Calculated properties

formula, case, functional, remark, result
one additional C atom incorporated in an amorphous Ti35Al15N50 matrix, "mean of the supercells, without zero-point correction", PBEsol on rescaled r²SCAN geometries, "not checked against measurements; the glass itself settled at a saddle, which makes this unsure; an unconverged hop may be higher; for H in metallic glasses such barriers are mostly above the measured ones; a learned potential made the glass", "E_P per atom, from diamond 2.71 eV"
one additional C atom incorporated in an amorphous Mo2C matrix, "in one cell, at the highest saddle of the easiest endless path, with nearby atoms Mo 1.91, Mo 1.98, Mo 2.14, Mo 2.15, C 2.18 Å away, without zero-point energy", PBEsol on rescaled r²SCAN geometries, "not checked against measurements; exchange with the host's own atoms wasn't searched, and may be easier; for H in metallic glasses such barriers are mostly above the measured ones; a learned potential made the glass", "E_P per atom, from diamond 2.12 eV; activation energy for diffusion 2.71 eV"
one additional Br atom incorporated in an amorphous TaN matrix, "in one cell, at the highest saddle of the easiest endless path, with nearby atoms N 2.36, Ta 2.36, Ta 2.50, Ta 2.83, Ta 2.87 Å away, without zero-point energy", RPBE on rescaled r²SCAN geometries, "not checked against measurements; a saddle's energy may be too low, if the glass itself settled; for H in metallic glasses such barriers are mostly above the measured ones; a learned potential made the glass", activation energy Q_p for permeation from gaseous Br2 on a per-atom basis 6.10 eV; activation energy for diffusion 5.65 eV
one additional F atom incorporated in an amorphous Ru70Ta30 matrix, "in one cell, at the highest saddle of the easiest endless path, with nearby atoms Ru 2.10, Ru 2.19, Ru 2.40, Ta 2.45, Ta 2.46, Ru 2.54 Å away, without zero-point energy", DFT-r2SCAN, not checked against measurements; for H in metallic glasses such barriers are mostly above the measured ones; a learned potential made the glass, activation energy Q_p for permeation from gaseous F2 on a per-atom basis 0.02 eV
an extra S atom in amorphous Ti42Si8N50, "in one cell, at the highest saddle of the easiest endless path, with nearby atoms Ti 2.36, Ti 2.54, N 2.55, Ti 2.56, N 2.64, Ti 2.67, Ti 2.74, Ti 2.98 Å away, without zero-point energy", PBEsol on rescaled r²SCAN geometries, not checked against measurements; for H in metallic glasses such barriers are mostly above the measured ones; a learned potential made the glass, activation energy for permeation per atom relative to triplet S2 gas 2.06 eV
one additional N atom incorporated in an amorphous Mo2C matrix, "in a single cell, highest saddle point of the easiest unbounded migration path, Mo neighbours at 1.92, 1.99, 2.08, 2.15 Å, ZPE-uncorrected", PBEsol on rescaled r²SCAN geometries, "not checked against measurements; a cell of the glass isn't fully settled; the settled glass's own saddles weren't calculated, which makes the barrier unsure; for H in metallic glasses such barriers are mostly above the measured ones; a learned potential made the glass", activation energy Q_p for permeation from gaseous N2 on a per-atom basis 1.00 eV; activation energy for diffusion 2.67 eV
an extra Cl atom in amorphous W4N, "in one cell, at the highest saddle of the easiest endless path, with nearby atoms W 2.25, W 2.28, W 2.40, W 2.47 Å away, without zero-point energy", PBEsol on rescaled r²SCAN geometries, not checked against measurements; for H in metallic glasses such barriers are mostly above the measured ones; a learned potential made the glass, activation energy Q_p for permeation from gaseous Cl2 on a per-atom basis 4.08 eV
an extra He atom in amorphous Ti35Al15N50, "in one cell, at the highest saddle of the easiest endless path, with nearby atoms N 1.95, N 2.04, Ti 2.18, Ti 2.27, Ti 2.60 Å away, without zero-point energy", DFT-r2SCAN, not checked against measurements; for H in metallic glasses such barriers are mostly above the measured ones; a learned potential made the glass, "E_P per atom, from He gas 2.65 eV"
an extra H atom in amorphous W4N, "mean over cells, without zero-point energy", RPBE on rescaled r²SCAN geometries, not checked against measurements; for H in metallic glasses such barriers are mostly above the measured ones; a learned potential made the glass, activation energy Q_p for permeation from gaseous H2 on a per-atom basis 0.82 eV; activation energy for diffusion 0.88 eV
one additional Cl atom incorporated in an amorphous Ru37Ta37N26 matrix, "in one cell, at the highest saddle of the easiest endless path, with nearby atoms Ru 2.23, Ru 2.26, Ta 2.37, Ta 2.40, Ru 2.48, Ta 2.90 Å away, without zero-point energy", DFT-r2SCAN, not checked against measurements; an unconverged hop may be higher; for H in metallic glasses such barriers are mostly above the measured ones; a learned potential made the glass, activation energy Q_p for permeation from gaseous Cl2 on a per-atom basis 4.01 eV
one additional O atom incorporated in an amorphous W64B20N16 matrix, "in a single cell, highest saddle point of the easiest unbounded migration path, W neighbours at 1.97, 2.02, 2.05, 2.36 Å, ZPE-uncorrected", RPBE on rescaled r²SCAN geometries, not checked against measurements; for H in metallic glasses such barriers are mostly above the measured ones; a learned potential made the glass, activation energy for permeation per atom relative to triplet O2 gas 0.21 eV; activation energy for diffusion 2.05 eV
one additional Ar atom incorporated in an amorphous WSi2 matrix, "in one cell, at the highest saddle of the easiest endless path, with nearby atoms W 2.53, Si 2.72, Si 2.76, W 2.78 Å away, without zero-point energy", PBEsol on rescaled r²SCAN geometries, not checked against measurements; for H in metallic glasses such barriers are mostly above the measured ones; a learned potential made the glass, "E_P per atom, from Ar gas 8.18 eV"